First-principles data

clean Rh(111), ordered monolayer of the phosphonic acid C11H25O3P (R-PO(OH)2 → RPO3H* + ½ H2, R = undecyl), grafting density 4.6 molecules/nm², 2 per simulation cell
functional: BEEF-vdW on rev-vdW-DF2 geometries
remark: this kind of calculation missed its lab check; such changes were mostly too negative
Φ_coated − Φ_uncoated: -1.32 eV

bare RuAl(110), ordered monolayer of the phosphonic acid C6H7O3P (R-PO(OH)2 → RPO3* + H2, R = phenyl), 3.99 molecules per nm², 2 per cell
functional: r²SCAN+rVV10 on rev-vdW-DF2 geometries
remark: this kind of calculation missed its lab check; r2SCAN+rVV10's magnetism here may be an artefact; such changes were mostly too negative
Φ_coated − Φ_uncoated: -1.39 eV

hydroxylated wurtzite ZnO(0001), with 5.6 bridging OH per nm², ordered monolayer of the silanetriol C6H8O3Si (O-H* + R-Si(OH)3 → O-Si(OH)2R* + H2O, R = phenyl), grafting density 3.7 molecules/nm², 2 per simulation cell
functional: rev-vdW-DF2
remark: this kind of calculation missed its lab check; the polar slab has an unscreened field; such changes were mostly too negative; the silanes aren't cross-linked; protons moved, so the layer isn't quite the equation's product; includes a rearrangement of the surface
ΔWF upon coating (vacuum-level offset, band bending not included): 1.31 eV

bare tetragonal SrTiO3(001), TiO2-ended, ordered monolayer of the alcohol C10H5F17O (R-OH → RO* + H*, R = 1H,1H,2H,2H-perfluorodecyl, H* on a surface anion), grafting density 1.65 molecules/nm², 1 per simulation cell
functional: BEEF-vdW on rev-vdW-DF2 geometries
remark: this kind of calculation missed its lab check; such changes were mostly too negative
ΔWF upon coating (vacuum-level offset, band bending not included): 0.00 eV